Task: estimate the r2SCAN result for a P interstitial defect (P_i) in Hf4CN3 (space group No. 166).
Answer: net spin moment change of the simulation cell after inserting one phosphorus atom 0.00 μ_B

Task: estimate the r2SCAN result for a P interstitial defect (P_i) in Nb3SiC (space group No. 63).
Answer: net spin moment change of the simulation cell after inserting one phosphorus atom 0.00 μ_B

Q: What does r2SCAN give for interstitial P in Ti3Nb2B6 (space group Cmmm)?
A: The net spin moment change of the simulation cell after inserting one phosphorus atom is 0.00 μ_B.

Task: estimate the r2SCAN result for a P interstitial defect (P_i) in Fe5SiB2 (space group No. 140).
Answer: net spin moment change of the simulation cell after inserting one phosphorus atom -2.44 μ_B